DFT results

Q: What does BEEF-vdW on rev-vdW-DF2 geometries give for an ordered monolayer of the amine C10H6F17N (R-NH2 → RNH2*, R = 1H,1H,2H,2H-perfluorodecyl) on bare (111)-oriented copper surface (3.64 molecules per nm², 2 per cell) (remark: this kind of calculation missed its lab check; such changes were mostly too negative)?
A: The change in work function on coating is -1.25 eV.